Calculated properties

We ran RPBE on a Si_3≡C• defect near the interface of SiO2 on the polar faces of 4H-SiC (0.8 Å into the 4H-SiC from interface 2, the C face, (000-1), of 4H-SiC against SiO2, total charge 0, reaction: C-H + HCl → C-Cl + H2) (remark: one path at one site in one model; an end point may not be fully relaxed; the products have a lower arrangement; not checked against measurements) and found that its reverse activation energy is 1.43 eV.

We ran rev-vdW-DF2 on the band of the antisymmetric Si-C stretch of CH3 bonded to Si (mixed with the symmetric Si-N stretch of NH bonded to two Si; the higher in wavenumber of 2 such; one mode per cell) at the reacting site after the step N-H* + SiMe3(NMe2) → N-SiMe3* + HNMe2 on α-cristobalite SiO2(101) with 4.9 NH2 per nm² (1.6 nm² cell) (remark: such values missed their lab check in r2SCAN+rVV10; one of several forms of this termination; the product may have lower forms) and found that its band position (harmonic approximation) is 706 cm⁻¹.

We ran r²SCAN with semicore states on a Ga atom (bonded to 4 O at 1.81 to 1.92 Å) in amorphous InGaZnO_x (In/Ga/Zn molar ratio 2/1/2) (defect-free quenched configuration #5) (remark: such values missed their lab check; a learned potential made the glass; the sign means little, as η is near 1) and found that its ⁷¹Ga quadrupole coupling constant (C_Q) is 20.9 MHz.

We ran harmonic transition-state theory on rev-vdW-DF2 on CNH(ads) → CN(ads) + H(ads) on RuAl(110) with mixed Al/Ru termination (remark: this method missed its lab check on barriers) and found that its log10 of the rate constant of the forward reaction in s⁻¹ at 200 °C is 7.5, its log10 of the rate constant of the forward reaction in s⁻¹ at 300 °C is 8.5, its log10 of the rate constant of the forward reaction in s⁻¹ at 400 °C is 9.1 and its log10 of the reverse rate coefficient in s⁻¹ per surface site at 300 °C, for unit coverages of the reacting species is 6.7.

We ran LAK on r²SCAN geometries on a Ga atom (bonded to 4 O at 1.82 to 1.85 Å) (the higher in coupling of 2 such) in amorphous InGaZnO_x (In/Ga/Zn molar ratio 1/4/1) (defect-free quenched configuration #4) (remark: such values missed their lab check; a learned potential made the glass) and found that its ⁷¹Ga quadrupole coupling constant (C_Q) is 13.1 MHz.

We ran DFT-PBEsol on a (111) superlattice of perovskite SrTiO3 and BaZrO3 (1 and 1 cation planes in turn, stress-free, space group P1, pseudocubic axes a ≤ b ≤ c, single domain at 0 K and fixed strain) (remark: the same calculation in r2SCAN+rVV10 missed its lab check; a very soft mode makes the permittivity uncertain normal to the layers; its symmetry isn't settled; omits the quantum motion that keeps real SrTiO3 non-polar) and found that its average total (electronic + ionic) dielectric constant is 172, its static εr normal to the layers is 160, its static εr (E ∥ a) is 179, its b-axis static k value is 246 and its εc(0) is 89.8.

We ran DFT-r2SCAN on an O atom (bonded to 1 In and 3 Ga; 3.52 Å from the defect) at interstitial H (charge -1; as a hydroxyl; nearest metals Ga at 2.4 Å, In at 2.7 Å, In at 2.8 Å, Ga at 3.0 Å and Ga at 3.1 Å) in amorphous In-Ga oxide (In:Ga = 1:1) (remark: such values missed their lab check; a learned potential made the glass; it may ionize in a larger cell; metals trap two of the electrons, and in HSE06 such forms are almost never as stable as charge +1; the sign means little, as η is near 1) and found that its ¹⁷O quadrupolar coupling constant C_Q is -3.64 MHz and its quadrupolar asymmetry parameter ηQ is 0.94.

When the reaction CH4(g) → CH3* + H* (dissociative adsorption; CH3 goes to the In rest atom and H to the In adatom) at an adatom and the nearest rest atom (bare In and bare In) on In-adatom-stabilized clean InN(0001)-(2×2) surface (slab model with a 1.30 nm² lateral cell) is calculated with r²SCAN+rVV10 (remark: its electronic state is in doubt; the surface has already gained unpaired spins), the ZPE correction to the activation barrier, relative to the adsorbed state is -0.18 eV and the ZPE(adsorbed state before reaction) − ZPE(separated reactants) is 0.03 eV.

We ran DFT-r2SCAN on oxygen interstitial near the heterointerface of an amorphous HfO2 film on amorphous Al2O3 (d = 3.2 Å from interface 2 (a-HfO2 side), Al_1Hf_1O_1 neighbour shell at q = +2, Al_1Hf_2 at q = -2) (remark: one site in one model; includes a wider rearrangement of the stack; not converged with the cell's size; its depth differs with its charge; the same calculation in HSE06 missed its lab check) and found that its spacing of the (q/q−1) and (q+1/q) charge transition levels, U_eff = ε(q/q−1) − ε(q+1/q), at q = +1 is 0.74 eV.

We ran DFT-r2SCAN on an O atom (bonded to 2 Ga and 1 Zn; 3.05 Å from the defect) at an O vacancy (charge 0; the missing O was bonded to 1 Ga and 3 Zn; nearest metals Ga at 1.4 Å, Zn at 1.7 Å, Zn at 1.8 Å, Zn at 2.5 Å and Zn at 3.5 Å) in amorphous InGaZnO_x (In/Ga/Zn molar ratio 1/3/6) (remark: such values missed their lab check; a learned potential made the glass) and found that its ¹⁷O quadrupolar coupling constant C_Q is 4.07 MHz and its quadrupolar asymmetry parameter ηQ is 0.42.

When the sulfur-vacancy–fluorine complex near the interface of amorphous-SiO2-capped monolayer MoS2 (distance to interface 1 = 1.5 Å, in 1L-MoS2) is calculated with r²SCAN+rVV10 (remark: one site in one model; includes a wider rearrangement of the stack; not checked against measurements), the binding energy (positive if bound) relative to interstitial F 0.3 Å into the amorphous SiO2 (Fermi level at mid-gap of monolayer MoS2) is 1.51 eV.

We ran ωB97X-D3(BJ) on the saddle point for the gas-phase Ta(CH3O)5 + AlCl3 → Ta(CH3O)4Cl + Al(CH3O)Cl2 ligand-exchange reaction (step 1 of the 2-step singlet mechanism) and found that its imaginary-mode wavenumber (magnitude) is 42 cm⁻¹ and its sum of Hirshfeld charges on the atoms of the first reactant is 0.35 e.

We ran harmonic transition-state theory on optB88-vdW//rev-vdW-DF2 on MoF6* → MoF5* + F* on Mo(110) precovered with 14.3 Al/nm² (slab area 1.12 × 10⁻¹⁴ cm² per cell) (remark: the same calculation in rev-vdW-DF2 missed its lab check on clean surfaces' barriers; the saddle is mainly another motion than the bond's breaking; may be too fast, as any rise to the separated fragments isn't counted) and found that its log10 of the reactive uptake coefficient per gas-surface collision at T = 300 °C is 0.0.

We ran rev-vdW-DF2 on the band of the Mo-O stretch of OH bonded to Mo (one mode per cell) at the reacting site after the step O-MoO2Cl* + H2O → O-MoO2(OH)* + HCl (earlier: MoO2Cl2 binds at O-H and loses Cl as HCl) on hydroxyl-terminated monoclinic HfO2(-111) with 2.3 terminal and 2.3 bridged OH per nm² (computational cell 1.3 nm² in area) (remark: such values missed their lab check in r2SCAN+rVV10; the product may have lower forms) and found that its band position (harmonic approximation) is 700 cm⁻¹.

We ran HSE06+rVV10 on r²SCAN+rVV10 geometries on one Cr atom on free-standing pristine graphene, at 4% biaxial tension (remark: the same calculation in r2SCAN+rVV10 missed its lab check) and found that its binding energy at the most stable site, relative to the free atom (positive = bound) is 0.49 eV.

When Co_Hf in free-standing monolayer 1T-HfSe2 is calculated with r²SCAN+rVV10 (remark: depends on the cell's size; a carrier spreads over the cell; a lower bound, as the guest's own compounds aren't counted; not checked against measurements), the formation energy E_f of the neutral defect in the Hf-rich limit, relative to hcp Co is 4.83 eV and the formation energy E_f of the neutral defect in the Se-rich limit, relative to hcp Co is 0.43 eV.